Calculated properties

DFT-r2SCAN predicts that half-Heusler ZrNiSn (F-43m, no. 216) has a crystal density of 7.81 g/cm³, an energy relative to the most stable decomposition products of -204 meV/atom and a crystal binding energy relative to isolated atoms of 5.29 eV per atom. When ZrNiSn (F-43m) is measured, the density is 7.81 g/cm³ (MgAgAs type, X-ray density, X-ray powder diffraction).